Compound & System & Theory & Remark & Result \\
\hline
hydroxylated m-ZrO$_{2}$($\bar{1}$11) surface with 4.5 nm⁻² of bridging OH & reaction O-Ti(NMe2)3* + H2O → O-Ti(NMe2)2(OH)* + HNMe2 (co-reactant's ligand exchange; following O-H* + Ti(NMe2)4 → O-Ti(NMe2)3* + HNMe2; the grafted Ti is bonded to two O of the surface), lateral cell size 1.33 nm² & transition-state theory on rev-vdW-DF2//r2SCAN+rVV10 & r2SCAN+rVV10 missed its lab check on barriers; a higher saddle may lie on the way; a lower path may exist; the barrier may be largely the molecule's release from another site & log10 of the rate constant of crossing the barrier in s⁻¹ (from the adsorbed state, 400 °C) 3.0 \\
Si(110) with a monolayer of H (one on each outermost Si atom) & etch step (*Si)(*SiH)2SiH + H2O(g) + NH3(g) → (*Si)(*SiH)2Si(OH) + H2(g) + NH3(g) (H2O replacing H, with NH3 as the proton's relay), 1.25 nm² slab model & transition-state theory on HSE06-D3(BJ)//r2SCAN+rVV10 with a CCSD(T) cluster correction & r2SCAN+rVV10 missed its lab check on barriers & log10 of the rate constant of crossing the barrier in s⁻¹ (from the adsorbed state, 25 °C) -11.0; log10 of the rate constant of crossing the barrier in s⁻¹ (from the adsorbed state, 250 °C) -2.1; log10 of the rate constant of crossing the barrier in s⁻¹ (from the adsorbed state, 600 °C) 2.5 \\
OH-covered wurtzite ZnO(0001) with 5.6 bridging OH groups per nm² & reaction O-H* + O-InMe2* → (O)2InMe* + CH4 (later ligand exchange; following O-H* + InMe3 → O-InMe2* + CH4; the grafted In is bonded to one O and one OH of the surface), lateral cell area of 1.08 nm² & transition-state theory on rev-vdW-DF2//r2SCAN+rVV10 & r2SCAN+rVV10 missed its lab check on barriers; may be largely strain; the polar slab has an unscreened field & log10 of the rate constant of crossing the barrier in s⁻¹ (from an intermediate, 100 °C) 1.4; log10 of the rate constant of crossing the barrier in s⁻¹ (from an intermediate, 200 °C) 3.8; log10 of the rate constant of crossing the barrier in s⁻¹ (from an intermediate, 300 °C) 5.4; log10 of the rate constant of crossing the barrier in s⁻¹ (from an intermediate, 400 °C) 6.5 \\
β-Si$_{3}$N$_{4}$(0001) terminated with 6.0 NH$_{2}$ and 6.0 NH groups per nm² & reaction N-Zr(C5H5)(NH2)(NMe2)* + NH3 → N-Zr(C5H5)(NH2)2* + HNMe2 (co-reactant's ligand exchange; following N-H* + ZrCp(NMe2)3 → N-Zr(C5H5)(NMe2)2* + HNMe2 and then N-Zr(C5H5)(NMe2)2* + NH3 → N-Zr(C5H5)(NH2)(NMe2)* + HNMe2; the grafted Zr is bonded to one NH of the surface), lateral cell size 1.50 nm² & transition-state theory on HSE06-D3(BJ)//r2SCAN+rVV10 with a ωB97M-V cluster correction & r2SCAN+rVV10 missed its lab check on barriers & log10 of the rate constant of crossing the barrier in s⁻¹ (from the adsorbed state, 300 °C) 4.3; log10 of the rate constant of crossing the barrier in s⁻¹ (from the adsorbed state, 400 °C) 5.5 \\
amorphous Ta2O5 with 4.7 OH per nm² & reaction O-TiCl3* + H2O → O-TiCl2(OH)* + HCl (co-reactant's ligand exchange; following O-H* + TiCl4 → O-TiCl3* + HCl; the grafted Ti is bonded to two O and one OH of the surface), 1.27 nm² cell & transition-state theory on RPBE//r2SCAN+rVV10 & r2SCAN+rVV10 missed its lab check on barriers; a higher saddle may lie on the way; one patch of a glass that a learned potential made; the barrier may be largely the molecule's release from another site & log10 of the rate constant of crossing the barrier in s⁻¹ (from the adsorbed state, 300 °C) 6.3; log10 of the rate constant of crossing the barrier in s⁻¹ (from the adsorbed state, 400 °C) 7.2 \\
α-cristobalite SiO2(101) with 4.9 single silanols per nm² & reaction O-W(NtBu)2(NMe2)* + H2S → O-W(NtBu)2(SH)* + HNMe2 (co-reactant's ligand exchange; following O-H* + W(NtBu)2(NMe2)2 → O-W(NtBu)2(NMe2)* + HNMe2; the grafted W is bonded to one O of the surface), 1.63 nm² cell & transition-state theory on r2SCAN+rVV10 & this method missed its lab check on barriers; a lower path may exist & log10 of the rate constant of crossing the barrier in s⁻¹ (from the adsorbed state, 300 °C) 4.1; log10 of the rate constant of crossing the barrier in s⁻¹ (from the adsorbed state, 400 °C) 5.3 \\
otherwise uncovered (110) surface of GaSb & reaction PH2* + H* → PH* + H2(g) (elimination from an adsorbed fragment; the group's H leaves with the other site's H) at two bonded surface atoms (Ga-PH2 and Sb-H), lateral cell area of 1.58 nm² & transition-state theory on r2SCAN+rVV10 & not checked against measurements; a higher saddle may lie on the way & log10 of the rate constant of crossing the barrier in s⁻¹ (400 °C) 4.0; log10 of the rate constant of crossing the barrier in s⁻¹ (550 °C) 5.8; log10 of the rate constant of crossing the barrier in s⁻¹ (700 °C) 7.1 \\
hydroxylated rutile SnO2(110), with 4.7 terminal OH and 4.7 bridging OH per nm² & reaction O-InMe(dmp)* + H2O → O-In(OH)(dmp)* + CH4 (co-reactant's ligand exchange; following O-H* + InMe2(dmp) → O-InMe(dmp)* + CH4; the grafted In is bonded to two OH of the surface; dmp = 3-dimethylaminopropyl), 1.29 nm² cell & transition-state theory on rev-vdW-DF2//r2SCAN+rVV10 & r2SCAN+rVV10 missed its lab check on barriers; a higher saddle may lie on the way; a lower path may exist; sensitive to the slab's thickness & log10 of the rate constant of crossing the barrier in s⁻¹ (from the adsorbed state, 300 °C) 0.2; log10 of the rate constant of crossing the barrier in s⁻¹ (from the adsorbed state, 400 °C) 2.1 \\
otherwise uncovered (10$\bar{1}$0) surface of InN & reaction CH3* → CH2* + H* (decomposition of an adsorbed fragment; the group's H moves to a surface N atom that is three or more bonds from its site, and its C atom bonds to a surface In atom that is two bonds from its site) at two bonded surface atoms (In-CH3 and N-H), lateral cell area of 1.61 nm² & transition-state theory on RPBE//r2SCAN+rVV10 & r2SCAN+rVV10 missed its lab check on barriers; its electronic state is in doubt; the path was followed in a higher electronic state & log10 of the rate constant of crossing the barrier in s⁻¹ (400 °C) 3.4; log10 of the rate constant of crossing the barrier in s⁻¹ (550 °C) 5.1; log10 of the rate constant of crossing the barrier in s⁻¹ (700 °C) 6.2 \\
(0001) surface of α-Al$_{2}$O$_{3}$, hydroxylated with 15.3 bridging OH per nm² & reaction O-H* + Mg(EtCp)2 → O-Mg(EtCp)* + EtCpH (first ligand exchange), lateral cell size 1.37 nm² & transition-state theory on HSE06-D3(BJ)//r2SCAN+rVV10 & r2SCAN+rVV10 missed its lab check on barriers & log10 of the rate constant of crossing the barrier in s⁻¹ (from the adsorbed state, 100 °C) 1.5; log10 of the rate constant of crossing the barrier in s⁻¹ (from the adsorbed state, 200 °C) 4.0; log10 of the rate constant of crossing the barrier in s⁻¹ (from the adsorbed state, 300 °C) 5.6; log10 of the rate constant of crossing the barrier in s⁻¹ (from the adsorbed state, 400 °C) 6.7 \\
Ge(100)-(2×1) with one OH and one H per dimer, all OH on the same side of the dimer row & reaction O-H* + MgCp2 → O-Mg(C5H5)* + CpH (first ligand exchange), lateral cell area of 1.28 nm² & transition-state theory on r2SCAN+rVV10 & this method missed its lab check on barriers; a higher saddle may lie on the way & log10 of the rate constant of crossing the barrier in s⁻¹ (from the adsorbed state, 100 °C) 7.1; log10 of the rate constant of crossing the barrier in s⁻¹ (from the adsorbed state, 200 °C) 7.9; log10 of the rate constant of crossing the barrier in s⁻¹ (from the adsorbed state, 300 °C) 8.4; log10 of the rate constant of crossing the barrier in s⁻¹ (from the adsorbed state, 400 °C) 8.8 \\
bare Ta(110) & reaction Me* → CH2* + H* (ligand's decomposition on a metal; following CH4 → Me* + H), 1.23 nm² cell & transition-state theory on RPBE//r2SCAN+rVV10 & - & log10 of the rate constant of crossing the barrier in s⁻¹ (100 °C) 8.3; log10 of the rate constant of crossing the barrier in s⁻¹ (200 °C) 9.2; log10 of the rate constant of crossing the barrier in s⁻¹ (300 °C) 9.8; log10 of the rate constant of crossing the barrier in s⁻¹ (400 °C) 10.2 \\
otherwise uncovered (110) surface of InP & reaction AsH2* → AsH* + H* (decomposition of an adsorbed fragment; the group's H moves to a surface P atom that is three or more bonds from its site) at two bonded surface atoms (In-AsH2 and P-H), lateral cell area of 1.47 nm² & transition-state theory on HSE06-D3(BJ)//r2SCAN+rVV10 & r2SCAN+rVV10 missed its lab check on barriers & log10 of the rate constant of crossing the barrier in s⁻¹ (400 °C) 3.2; log10 of the rate constant of crossing the barrier in s⁻¹ (550 °C) 4.8; log10 of the rate constant of crossing the barrier in s⁻¹ (700 °C) 5.9 \\
TiN(111), with a full layer of NH in the places of the next N & reaction N-TiF3* + NH3 → N-TiF2(NH2)* + HF (co-reactant's ligand exchange; following N-H* + TiF4 → N-TiF3* + HF; the grafted Ti is bonded to one N of the surface), 0.93 nm² cell & transition-state theory on r2SCAN+rVV10 & this method missed its lab check on barriers; the products lie above the transition state & log10 of the rate constant of crossing the barrier in s⁻¹ (from the adsorbed state, 300 °C) 2.3; log10 of the rate constant of crossing the barrier in s⁻¹ (from the adsorbed state, 400 °C) 3.8 \\
(2×1)-reconstructed Si(001) slab with the remaining surface sites capped by H atoms & reaction Ga(CH3)2* + H* → GaCH3* + CH4(g) (elimination from an adsorbed fragment; the group's CH3 leaves with the other site's H) at the two atoms of one dimer (Ge-Ga(CH3)2 and Ge-H), lateral cell size 2.36 nm² & transition-state theory on rev-vdW-DF2//r2SCAN+rVV10 & not checked against measurements & log10 of the rate constant of crossing the barrier in s⁻¹ (400 °C) 0.5; log10 of the rate constant of crossing the barrier in s⁻¹ (600 °C) 3.2; log10 of the rate constant of crossing the barrier in s⁻¹ (800 °C) 5.0; log10 of the rate constant of crossing the barrier in s⁻¹ (1000 °C) 6.2 \\
GaF$_{3}$(01$\bar{1}$2) surface with one added formula unit of GaF$_{3}$ & ligand transfer F* + Hacac → acac* + HF, which hands acac to the added Ga atom (originally bonded to 6 F), A = 2.01 nm² per surface cell & transition-state theory on HSE06-D3(BJ)//r2SCAN+rVV10 & r2SCAN+rVV10 missed its lab check on barriers; a bond has opened before the start, over an unknown barrier; a higher saddle may lie on the way; the barrier may be largely the molecule's release from another site & log10 of the rate constant of crossing the barrier in s⁻¹ (from the adsorbed state, 150 °C) -2.2; log10 of the rate constant of crossing the barrier in s⁻¹ (from the adsorbed state, 250 °C) 0.7; log10 of the rate constant of crossing the barrier in s⁻¹ (from the adsorbed state, 350 °C) 2.6 \\
bare monoclinic HfO2(-111) & ligand transfer O* + BBr3 → O-BBr2* + Br*, which hands Br to a top Hf atom (originally bonded to 6 O), 1.31 nm² cell & transition-state theory on r2SCAN+rVV10 & not checked against measurements; a higher saddle may lie on the way; the saddle covers only a later part of the step & log10 of the rate constant of crossing the barrier in s⁻¹ (from the adsorbed state, 150 °C) 9.3; log10 of the rate constant of crossing the barrier in s⁻¹ (from the adsorbed state, 250 °C) 9.9; log10 of the rate constant of crossing the barrier in s⁻¹ (from the adsorbed state, 350 °C) 10.4 \\
adsorbate-free GaP(001)-2×4 with mixed dimers & reaction AsH2C(CH3)3(g) → AsHC(CH3)3* + H* (dissociative adsorption; AsHC(CH3)3 goes to the Ga atom and H to the P atom) at the two atoms of one dimer (bare Ga and bare P), lateral cell size 2.36 nm² & transition-state theory on rev-vdW-DF2//r2SCAN+rVV10 & r2SCAN+rVV10 missed its lab check on barriers & log10 of the rate constant of crossing the barrier in s⁻¹ (from the adsorbed state, 400 °C) 7.2; log10 of the rate constant of crossing the barrier in s⁻¹ (from the adsorbed state, 550 °C) 8.2; log10 of the rate constant of crossing the barrier in s⁻¹ (from the adsorbed state, 700 °C) 9.0 \\
clean Ge(001)-2×1 & reaction SbH3(g) → SbH2* + H* (dissociative adsorption; SbH2 goes to the Ge atom and H to the Sn atom) at neighbouring atoms of two dimers in one row (bare Ge and bare Sn), 2.56 nm² cell & transition-state theory on HSE06-D3(BJ)//r2SCAN+rVV10 & r2SCAN+rVV10 missed its lab check on barriers; a barrierless path may exist & log10 of the rate constant of crossing the barrier in s⁻¹ (from the adsorbed state, 300 °C) 7.9; log10 of the rate constant of crossing the barrier in s⁻¹ (from the adsorbed state, 400 °C) 8.5; log10 of the rate constant of crossing the barrier in s⁻¹ (from the adsorbed state, 500 °C) 8.9 \\
clean bixbyite In$_{2}$O$_{3}$(111) surface & etch step Br2(g) → Br (on 1 O) + Br (on 2 In) (Br2 breaking its Br-Br bond), 1.78 nm² slab model & transition-state theory on HSE06-D3(BJ)//r2SCAN+rVV10 & not checked against measurements; a barrierless path may exist; a lower path may exist & log10 of the rate constant of crossing the barrier in s⁻¹ (from the adsorbed state, 25 °C) 9.2; log10 of the rate constant of crossing the barrier in s⁻¹ (from the adsorbed state, 250 °C) 10.6; log10 of the rate constant of crossing the barrier in s⁻¹ (from the adsorbed state, 600 °C) 11.3 \\
clean GaN:Sc (10$\bar{1}$0) (one Sc on the closest like outermost-layer site not bonded to the site of interest) & reaction Ga(CH3)3(g) → Ga(CH3)2* + CH3* (dissociative adsorption; Ga(CH3)2 goes to the N atom and CH3 to the Ga atom) at two bonded surface atoms (bare Ga and bare N), lateral cell area of 1.32 nm² & transition-state theory on RPBE//r2SCAN+rVV10 & r2SCAN+rVV10 missed its lab check on barriers & log10 of the rate constant of crossing the barrier in s⁻¹ (from the adsorbed state, 700 °C) 12.1; log10 of the rate constant of crossing the barrier in s⁻¹ (from the adsorbed state, 900 °C) 12.2; log10 of the rate constant of crossing the barrier in s⁻¹ (from the adsorbed state, 1100 °C) 12.2 \\
NH$_{2}$/H-terminated GaN(10$\bar{1}$0), with one NH$_{2}$ per surface Ga and one H per surface N & reaction N-H* + Ga(NMe2)3 → N-Ga(NMe2)2* + HNMe2 (first ligand exchange), lateral cell area of 0.99 nm² & transition-state theory on rev-vdW-DF2//r2SCAN+rVV10 & r2SCAN+rVV10 missed its lab check on barriers; the products lie above the transition state & log10 of the rate constant of crossing the barrier in s⁻¹ (from the adsorbed state, 100 °C) 4.4; log10 of the rate constant of crossing the barrier in s⁻¹ (from the adsorbed state, 200 °C) 6.2; log10 of the rate constant of crossing the barrier in s⁻¹ (from the adsorbed state, 300 °C) 7.4; log10 of the rate constant of crossing the barrier in s⁻¹ (from the adsorbed state, 400 °C) 8.3 \\
clean GaAs(001)-c(4×4)β & reaction AsH2C(CH3)3(g) → AsHC(CH3)3* + H* (dissociative adsorption) at the two atoms of one dimer (bare As and bare As), the dimer is the middle one of its block, 1.28 nm² cell & transition-state theory on r2SCAN+rVV10 & this method missed its lab check on barriers & log10 of the rate constant of crossing the barrier in s⁻¹ (from the adsorbed state, 400 °C) 0.6; log10 of the rate constant of crossing the barrier in s⁻¹ (from the adsorbed state, 550 °C) 2.8; log10 of the rate constant of crossing the barrier in s⁻¹ (from the adsorbed state, 700 °C) 4.3 \\